crystal & symmetry & functional & remark & formation energy [eV per atom] \\
\hline
GaInAsSb & P3m1 & SCAN & doubtful: it includes the strain energy of another functional's geometry & -0.23 \\
Cs$_2$CrCl$_4$ & I4/mmm & DFT-PBE & doubtful: it includes the strain energy of another functional's geometry & -1.59 \\